{"formula": "NiCoIr2Si2", "sg": "P3m1", "xc": "PET-OMat-S (machine-learned potential)", "elastic stiffness c44 [GPa]": 66.07, "polycrystalline Poisson's ratio ν (Hill average)": 0.405, "polycrystalline longitudinal sound velocity [km/s]": 4.928, "aggregate shear-wave velocity V_S [km/s]": 1.971, "Debye temperature Θ_D from the average sound velocity [K]": 287.3}
{"formula": "Pd5CoFe", "sg": "R3m", "xc": "EAM (force field)", "elastic stiffness c44 [GPa]": 49.02, "polycrystalline Poisson's ratio ν (Hill average)": 0.364, "polycrystalline longitudinal sound velocity [km/s]": 4.918, "aggregate shear-wave velocity V_S [km/s]": 2.275, "Debye temperature Θ_D from the average sound velocity [K]": 317.3}
{"formula": "Al2Mg3O6", "sg": "R3m", "xc": "rigid-ion Morse (force field)", "elastic stiffness c44 [GPa]": 34.81, "polycrystalline Poisson's ratio ν (Hill average)": 0.415, "polycrystalline longitudinal sound velocity [km/s]": 8.153, "aggregate shear-wave velocity V_S [km/s]": 3.111, "Debye temperature Θ_D from the average sound velocity [K]": 480.1}
{"formula": "SrGdF5", "sg": "P4/mmm", "xc": "SevenNet-0+D3(BJ) (machine-learned potential)", "elastic stiffness c44 [GPa]": 47.47, "polycrystalline Poisson's ratio ν (Hill average)": 0.290, "polycrystalline longitudinal sound velocity [km/s]": 4.894, "aggregate shear-wave velocity V_S [km/s]": 2.659, "Debye temperature Θ_D from the average sound velocity [K]": 370.4}
{"formula": "Al8Ga4AuPtY2", "sg": "I4/mmm", "xc": "SevenNet-l3i5 (machine-learned potential)", "elastic stiffness c44 [GPa]": 17.15, "polycrystalline Poisson's ratio ν (Hill average)": 0.402, "polycrystalline longitudinal sound velocity [km/s]": 4.510, "aggregate shear-wave velocity V_S [km/s]": 1.827, "Debye temperature Θ_D from the average sound velocity [K]": 231.2}
{"formula": "Mn4Sb2AsP", "sg": "P-3m1", "xc": "SevenNet-0 (machine-learned potential)", "elastic stiffness c44 [GPa]": 38.46, "polycrystalline Poisson's ratio ν (Hill average)": 0.351, "polycrystalline longitudinal sound velocity [km/s]": 3.885, "aggregate shear-wave velocity V_S [km/s]": 1.861, "Debye temperature Θ_D from the average sound velocity [K]": 246.3}
{"formula": "Co7Cr", "sg": "P4/mmm", "xc": "MEAM (force field)", "elastic stiffness c44 [GPa]": 87.81, "polycrystalline Poisson's ratio ν (Hill average)": 0.326, "polycrystalline longitudinal sound velocity [km/s]": 5.890, "aggregate shear-wave velocity V_S [km/s]": 2.991, "Debye temperature Θ_D from the average sound velocity [K]": 447.8}
{"formula": "Cr2TaHfC4", "sg": "R-3m", "xc": "PET-OMat-S (machine-learned potential)", "elastic stiffness c44 [GPa]": 158.7, "polycrystalline Poisson's ratio ν (Hill average)": 0.233, "polycrystalline longitudinal sound velocity [km/s]": 6.241, "aggregate shear-wave velocity V_S [km/s]": 3.684, "Debye temperature Θ_D from the average sound velocity [K]": 558.0}
{"formula": "CoRu7Ta2", "sg": "P3m1", "xc": "PET-OMat-S (machine-learned potential)", "elastic stiffness c44 [GPa]": 48.55, "polycrystalline Poisson's ratio ν (Hill average)": 0.353, "polycrystalline longitudinal sound velocity [km/s]": 5.204, "aggregate shear-wave velocity V_S [km/s]": 2.479, "Debye temperature Θ_D from the average sound velocity [K]": 341.5}
{"formula": "InGeP", "sg": "R3m", "xc": "PET-OMat-S (machine-learned potential)", "elastic stiffness c44 [GPa]": 11.26, "polycrystalline Poisson's ratio ν (Hill average)": 0.270, "polycrystalline longitudinal sound velocity [km/s]": 3.323, "aggregate shear-wave velocity V_S [km/s]": 1.865, "Debye temperature Θ_D from the average sound velocity [K]": 214.9}
{"formula": "Al8Pb", "sg": "I4/mmm", "case": "on the lattice of Al8Ge", "xc": "PET-MAD-S 1.6 (machine-learned potential)", "elastic stiffness c44 [GPa]": 45.76, "polycrystalline Poisson's ratio ν (Hill average)": 0.362, "polycrystalline longitudinal sound velocity [km/s]": 5.893, "aggregate shear-wave velocity V_S [km/s]": 2.744, "Debye temperature Θ_D from the average sound velocity [K]": 363.9}
{"formula": "PdPt4FeAs", "sg": "P4/mmm", "xc": "SevenNet-0 (machine-learned potential)", "elastic stiffness c44 [GPa]": 57.28, "highest phonon frequency at q = 0 for the cell used in the calculation [cm⁻¹]": 208.6, "polycrystalline Poisson's ratio ν (Hill average)": 0.361, "polycrystalline longitudinal sound velocity [km/s]": 4.095, "aggregate shear-wave velocity V_S [km/s]": 1.910, "Debye temperature Θ_D from the average sound velocity [K]": 255.1}